amorphous form of InGaZnO$_4$, O atom (bonded to 2 Ga and 1 Zn; 3.02 Å from the defect) at interstitial H (charge +1; as a hydroxyl; nearest metals Ga at 2.4 Å, Zn at 2.6 Å, Ga at 2.6 Å, Ga at 3.1 Å and Zn at 3.1 Å) by LAK on r2SCAN geometries (remark: such values missed their lab check; a learned potential made the glass) -> quadrupole coupling C_Q of ¹⁷O 4.61 MHz